Calculated properties

Within PET-OMat-S (machine-learned potential), the trigonal MnCo<sub>2</sub> (0001) surface (P-3m1, trigonal) (thickness t = 5.9 Å) is found to have a specific surface energy of 2.17 J m⁻².